elementary step CH2OH* + * → CHOH* + H* on Mo(321) / harmonic transition-state theory on optB88-vdW//rev-vdW-DF2 (remark: the same calculation in rev-vdW-DF2 missed its lab check on barriers) / log10(k_f/s⁻¹) at 200 °C 5.3 / log10(k_f/s⁻¹) at 300 °C 6.5 / log10(k_f/s⁻¹) at 400 °C 7.4 / log10 of the backward rate constant in site⁻¹ s⁻¹ at 300 °C and unit coverages 5.1
the reaction Ru(CH2CHCHCH2)(PhEt)* → Ru(cyclo[C(CHCH3)CHCHCHCHCH])(CH2CHCHCH2)* + H* on Ru(0001), PhEt: ethylbenzene / harmonic transition-state theory on rev-vdW-DF2 (remark: this method missed its lab check on barriers) / log10(k_f/s⁻¹) at 200 °C 9.2 / log10(k_f/s⁻¹) at 300 °C 9.9 / log10(k_f/s⁻¹) at 400 °C 10.4 / log10 of the backward rate constant in site⁻¹ s⁻¹ at 300 °C and unit coverages -1.9 / common logarithm of the reaction probability per molecule striking the surface from the gas at 300 °C 0.0